First-principles data

We ran r2SCAN+rVV10 on La3InTe6 in Pnnm and found that its bulk modulus is 51 GPa.
When HfTaGe in I4/mmm is calculated with r2SCAN meta-GGA, the bulk modulus is 167 GPa.
We ran r2SCAN+rVV10 on Cs2HgPdBr6 in I4/mmm and found that its bulk modulus is 20 GPa.
We ran r2SCAN meta-GGA on LiHfAl6 in P4/mmm and found that its bulk modulus is 91 GPa.
We ran r2SCAN+rVV10 on Sc4SeS3 in Cmmm and found that its bulk modulus is 103 GPa.
When Ti2CoNi in P4/mmm is calculated with GGA-PBEsol, the bulk modulus is 180 GPa.
We ran r2SCAN meta-GGA on NaYOsH6 in F-43m and found that its bulk modulus is 74 GPa.
When LiLa2S3 in C2/m is calculated with r2SCAN meta-GGA, the bulk modulus is 56 GPa.
We ran r2SCAN meta-GGA on La2Sc2Si2O in I4/mmm and found that its bulk modulus is 82 GPa.
We ran r2SCAN+rVV10 on Sn2OF2 in C2/m and found that its bulk modulus is 26 GPa.
When Sc2V2O7 in C2/m is calculated with r2SCAN+U, the bulk modulus is 153 GPa.
When Mo7SiS16 in Cm is calculated with r2SCAN+D4, the bulk modulus is 55 GPa.
When Tb2Zn2Ga3 in Cmcm is calculated with r2SCAN meta-GGA, the bulk modulus is 85 GPa.
When Mn3Ni in Pmm2 is calculated with r2SCAN meta-GGA, the bulk modulus is 106 GPa.
We ran r2SCAN+U on Mn2Ge3O8 in P4332 and found that its bulk modulus is 152 GPa.
When CaCd2Se2S in Cmc21 is calculated with r2SCAN+rVV10, the bulk modulus is 49 GPa.